First-principles data

Calculations on the reaction [C4H12NSi]* + Ru(chd)(CO)3 → [C4H12NSi]Ru(chd)(CO)2* + CO (Ru(chd)(CO)3 = tricarbonyl(1,3-cyclohexadiene)ruthenium) at a full inhibitor layer of bis(dimethylamino)dimethylsilane (bound by SiMe2(NMe2)2 + H* → SiC4H12N* + C2H7N; 2.1 per nm²), less one molecule per cell, on amorphous SiO2 surface bearing 4.1 OH groups per nm² (lateral cell area: 1.45 nm²) with ωB97M-V//r2SCAN+rVV10 (remark: not checked against measurements; an unconfirmed saddle; one patch of a glass that a learned potential made; the reference layer relaxed to a lower form; the slab has a lower form) yield a transition-state energy referenced to the reactants at infinite separation of 1.12 eV and an E_TS − E_IS, with the adsorbed state as initial state (IS) of 1.89 eV.